{"compound": "Ga3In4As4Sb3", "space_group": "R3m", "system": "at 4 GPa", "method": "r2SCAN meta-GGA", "dilatation ΔV/V [%]": -6.054}